First-principles data

formula, space group, system, theory, remark, surface energy [J/m²]
Si2CGe, No. 156, "(11-20) face, 5.1 Å film", PET-OMat-S (machine-learned potential), -, 0.6
AgLiCl2, No. 123, "(110) face, 10.7 Å film", MS2, doubtful: it includes the strain energy of another functional's geometry, 0.1